We ran DFT-PBEsol on InAl4Sb3As2 (space group R3m) (remark: without LO-TO splitting) and found that its highest zone-center phonon is 358 cm-1.
When hexagonal KTlO2 (space group #194) (on the lattice of KInO2) is calculated with r2SCAN+D3(BJ)-ATM, the static dielectric constant is 10.3.